Calculated properties

* Mo2W in P-3m1, uniaxial [0001] strain of +1.2%: PET-OMAD-S (machine-learned potential) energy relative to the unstrained structure 1.685 meV/atom, uniaxial tensile stress (negative in compression) 2.808 GPa
* ZrPb2GeN4 in Cm, -1% equibiaxial strain in (100): PET-MAD-S 1.6 (machine-learned potential) energy relative to the unstrained structure 1.419 meV/atom, avg. in-plane stress (+ = tension) -1.423 GPa